{"formula": "reaction HfH(cyclo[CCHCHCHCH])* → HfH* + cyclo[CCHCHCHCH]* on Hf/N-terminated HfN(100)", "xc": "rev-vdW-DF2", "remark": "DFT didn't follow the whole path", "Hf-C distance in the transition state (breaking bond) [Å]": 4.03, "magnitude of the transition state's imaginary frequency (rigid slab) [cm-1]": 59, "net Bader charge on the adsorbate in the transition state [e]": -1.26, "zero-point correction to the forward barrier [eV]": -0.09}